Compound	Space group	Case	Functional	Remark	Result
hydroxylated m-HfO₂(1̄11) with terminal and bridging OH coverages of 2.3 and 2.3 nm⁻²	-	O atom (in C9H17HfN2O3; bonded to 2 O) of the adsorbed product of the step O-Hf(C5H5)(NMe2)2* + O3 → O-Hf(C5H5)(NMe2)(NMeCH2-OOOH)* (earlier: HfCp(NMe2)3 binds at O-H and loses NMe2 as HNMe2), surface coverage 0.76 nm⁻²	r2SCAN on r2SCAN+rVV10 geometries	the product may have lower forms; less sure, as electrons probably drifted into a level that the hole pulls down	net Bader charge of the core-ionized oxygen atom, core-hole charge included 0.03 e; Bader electrons gained by the adsorbate upon core-hole creation (overestimates the charge transfer) 0.26
amorphous Si3N4 with 4.3 NH2 and 4.3 NH per nm²	-	O atom (bonded to O, and to Si of the surface) of intact adsorbed O3, coverage 0.86 per nm²	r2SCAN on r2SCAN+rVV10 geometries	one small patch, and a learned potential made the glass; the surface is metastable, as it has a lower form; at best metastable, as a reacted form is lower; less sure, as electrons probably drifted into a level that the hole pulls down	net Bader charge of the core-ionized oxygen atom, core-hole charge included -0.38 e; Bader electrons gained by the adsorbate upon core-hole creation (overestimates the charge transfer) 0.35
clean MgO(100)	-	surface O atom (bonded to 4 Mg, and to B of the adsorbate; 0.5 Å above the adsorbate-free surface's top heavy atom) beside intact adsorbed BCl3, surface coverage 0.71 nm⁻²	r2SCAN on r2SCAN+rVV10 geometries	a bond of the surface opens	ground-state Bader charge of O -1.68 e; net Bader charge of the core-ionized oxygen atom, core-hole charge included -0.97 e
bare NiSi (010) substrate (Pnma axes, b < a, c)	-	O atom (in OH; bonded to H, and to Si of the surface) of reacted acetic acid (split into C2H3O (on Ni and Si) and OH (on Si)), surface coverage 0.89 nm⁻²	r2SCAN on r2SCAN+rVV10 geometries	the thin slab distorts; the surface is metastable, as it has a lower form; other products may be lower	ground-state Bader charge of O -1.47 e; net Bader charge of the core-ionized oxygen atom, core-hole charge included -0.97 e; Bader electrons gained by the adsorbate upon core-hole creation (overestimates the charge transfer) 0.37
sinoite (disilicon dinitride oxide)	-	phosphorus dopant on a silicon site, charge +1, atom: O with 1 P at 1.56 Å and 1 Si at 1.69 Å, 1.6 Å from the defect	r²SCAN	-	ground-state Bader charge of O -1.60 e; defect-induced change in the Bader charge on oxygen 0.04 e
gaseous ozone (O3)	-	O atom (bonded to O; one of 2 alike), isolated molecule	r2SCAN on r2SCAN+rVV10 geometries	-	ground-state Bader charge of O -0.10 e; net Bader charge of the core-ionized oxygen atom, core-hole charge included 0.10 e
α-quartz SiO₂(0001) with a geminal silanol density of 9.7 nm⁻²	-	surface O atom (bonded to H, and to F of the adsorbate; donating an H bond to O; 1.6 Å above the adsorbate-free surface's top heavy atom) beside reacted F2 (split into FHO (with OH from the slab, with no bond to the surface) and F (on Si)), surface coverage 0.70 nm⁻²	r2SCAN on r2SCAN+rVV10 geometries	other products may be lower	ground-state Bader charge of O -0.48 e
gaseous tricarbonyl(nitrosyl)cobalt (Co(CO)3(NO))	-	O atom (bonded to C; one of 3 alike), isolated-molecule calculation	r2SCAN on r2SCAN+rVV10 geometries	-	ground-state Bader charge of O -1.14 e; net Bader charge of the core-ionized oxygen atom, core-hole charge included -0.66 e
TiN(001)/amorphous HfO₂/TiN(001) with an excess of 5.2 O atoms nm⁻²	-	O atom (bonded to 1 Ti at 1.80 Å and 2 Hf at 2.08 to 2.21 Å; bonded to the added Ti; 3.9 Å into the amorphous HfO2 from the electrode's outer plane) at Ti on Hf's site (2.6 Å into the amorphous HfO2 from the electrode's outer plane) in a stack	r²SCAN	one small model of the interface; the stack has a lower, rebuilt form	ground-state Bader charge of O -1.18 e; number of extra electrons on the core-ionised atom in bands within approximately 1 eV of the Fermi level 0.00
copper	Fm3̄m	O interstitial at the (111) intrinsic stacking fault	r²SCAN	-	Q_Bader(O), lowest-energy fault site -1.16 e; distance between oxygen and its closest atom at the energetically most favorable site in the fault 1.969 angstrom; Bader charge on O in the bulk-like region far from the fault -1.17 e; dNN(O) far from the fault 1.963 angstrom; V_rel (far from the fault) 11.6 Å^3
cubic indium(III) oxide	-	complex formed by a silicon dopant on an indium site and a nitrogen dopant on an oxygen site, charge state 0, at the In site coordinated by 6 O at 2.13–2.23 Å	r²SCAN	-	mean QTAIM charge q(O) of 2 atoms 2.1 Å from the centre of the defect -1.48 e; Bader charge of one O atom 2.2 Å from the defect center -1.49 e; Bader charge of one In atom 2.7 Å from the defect center 1.90 e; Bader charge of one O atom 2.8 Å from the defect center -1.27 e; mean QTAIM charge q(In) of 2 atoms 2.8 Å from the centre of the defect 1.88 e; mean QTAIM charge q(O) of 2 atoms 3.5 Å from the centre of the defect -1.29 e
Ru₂Al₃	I4/mmm	interstitial oxygen, most stable position, O coordination: 3 Al + 1 Ru	r²SCAN	-	net Bader charge of oxygen -1.69 e; Bader atomic volume of oxygen 10.4 Å^3
clean Cu₂O(111)	-	surface O atom (bonded to H and 3 Cu; 0.1 Å below the adsorbate-free surface's top heavy atom) beside reacted HCl (split into Cl (on Cu) and H (on O)), surface coverage 0.81 nm⁻²	r2SCAN on r2SCAN+rVV10 geometries	another termination may be more stable; the surface is metastable, as it has a lower form; includes a rearrangement of the slab; other products may be lower	ground-state Bader charge of O -1.23 e; net Bader charge of the core-ionized oxygen atom, core-hole charge included -0.85 e
O-terminated TiN(111) (1 ML of O on the sites of the next N layer, with H on one third of the O atoms)	-	surface O atom (bonded to 3 Ti; 0.1 Å below the adsorbate-free surface's top heavy atom) beside reacted 1,3-dimethylimidazol-2-ylidene (turned into C5H9N2 (with H from the slab, with no bond to the surface)), surface coverage 1.08 nm⁻²	r2SCAN on r2SCAN+rVV10 geometries	an idealized termination; other products may be lower; the hole is probably overscreened in this small cell	net Bader charge of the core-ionized oxygen atom, core-hole charge included -0.81 e
gaseous isopropoxodimethylgallium (GaMe2(OiPr))	-	O atom (bonded to C and Ga), isolated-molecule calculation	r2SCAN on r2SCAN+rVV10 geometries	-	ground-state Bader charge of O -1.20 e; net Bader charge of the core-ionized oxygen atom, core-hole charge included -0.70 e
hydroxylated α-Al₂O₃ (0001) facet with bridge-bonded OH at a surface concentration of 15.3/nm²	-	surface O atom (bonded to H and 2 Al, and to Ru of the adsorbate; donating 2 H bonds to O; 0.1 Å above the adsorbate-free surface's top heavy atom) beside the adsorbed product of the step Ru(chd)(CO)3 → Ru(chd)(CO)2* + CO (chd = 1,3-cyclohexadiene), surface coverage 0.73 nm⁻²	r2SCAN on r2SCAN+rVV10 geometries	the product may have lower forms	ground-state Bader charge of O -1.45 e; net Bader charge of the core-ionized oxygen atom, core-hole charge included -0.92 e
hafnium silicate	I4₁/amd	complex formed by an oxygen vacancy defect and a hafnium vacancy defect, defect charge of -2	r²SCAN	-	Bader charge of one O atom 2.2 Å from the defect center -1.44 e; Bader charge of one O atom 2.4 Å from the defect center -1.45 e; Bader charge of one O atom 2.5 Å from the defect center -1.45 e; mean QTAIM charge q(O) of 2 atoms 2.6 Å from the centre of the defect -1.46 e; Bader charge of one Hf atom 2.9 Å from the defect center 2.71 e; Bader charge of one Si atom 3.0 Å from the defect center 3.20 e
bare W(110) surface	-	O atom (bonded to 3 W of the surface) of reacted MoOCl4 (split into Cl2Mo (on W), O (on W) and 2 × Cl (on W)), surface coverage 0.88 nm⁻²	r2SCAN on r2SCAN+rVV10 geometries	other products may be lower	ground-state Bader charge of O -1.15 e; net Bader charge of the core-ionized oxygen atom, core-hole charge included -0.78 e; Bader electrons gained by the adsorbate upon core-hole creation (overestimates the charge transfer) 0.67
beta-gallium(III) oxide	C2/m	bismuth dopant on a gallium site, charge 0, on the Ga site with 6 O at 1.94 to 2.07 Å, atom: O with 3 Ga at 1.86 to 1.99 Å, 3.1 Å from the defect	r²SCAN	-	ground-state Bader charge of O -1.30 e; defect-induced change in the Bader charge on oxygen 0.00 e
IGZO	P2/m	complex formed by a native oxygen interstitial and an aluminum dopant on a gallium site, net charge +2, row-wise ordering of Ga and Zn atoms	r²SCAN	-	Bader charge of one O atom 3.5 Å from the defect center -1.27 e; Bader charge of one O atom 3.7 Å from the defect center -1.26 e; Bader charge of one Zn atom 3.8 Å from the defect center 1.33 e; Bader charge of one O atom 3.9 Å from the defect center -1.29 e; Bader charge of one O atom 4.0 Å from the defect center -1.29 e; Bader charge of one Zn atom 4.0 Å from the defect center 1.33 e
additional O atom in a-W₃₆Si₁₄N₅₀	-	in one cell, at the highest saddle of the easiest endless path, with nearby atoms Si 1.80, W 2.03, W 2.13 Å away	r²SCAN	a learned potential made the glass	QTAIM charge on O -1.34 e; approximate partial molar volume of oxygen (per atom) 1.8 Å^3; change in the cell's magnetic moment on adding O 0.27 μB; maximum host-atom displacement (N atom) 0.41 angstrom
OH/H-terminated Si(100)-(2×1) (one of each per dimer, all OH on the same side of the dimer row)	-	surface O atom (bonded to 2 H and Si; donating an H bond to O; level with the adsorbate-free surface's top heavy atom) beside reacted HBr (split into Br (with no bond to the surface) and H (on O)), surface coverage 0.85 nm⁻²	r2SCAN on r2SCAN+rVV10 geometries	other products may be lower	ground-state Bader charge of O -1.46 e; net Bader charge of the core-ionized oxygen atom, core-hole charge included -0.90 e
zinc blende gallium arsenide	F4̄3m	complex formed by an oxygen dopant on an arsenic site and a nitrogen dopant on an arsenic site, charge +1, atom: O with 3 Ga at 2.01 to 2.02 Å, part of the defect	r²SCAN	-	ground-state Bader charge of O -1.17 e
monoclinic zirconium dioxide	P2₁/c	complex formed by interstitial fluorine and a chlorine dopant on an oxygen site, charge state 0, at the O site coordinated by 3 Zr at 2.05–2.16 Å	r²SCAN	-	Bader charge of one O atom 3.0 Å from the defect center -1.30 e; Bader charge on a single O atom at 3.1 Å from the defect centre, the lower of 2 distinct values there -1.35 e; partial charge q from Bader analysis of one O atom 3.1 Å away from the defect center, the higher in signed value of 2 types there -1.26 e; Bader charge of one O atom 3.3 Å from the defect center -1.29 e; Bader charge of one Zr atom 3.6 Å from the defect center 2.68 e; Bader charge of one Zr atom 3.7 Å from the defect center 2.65 e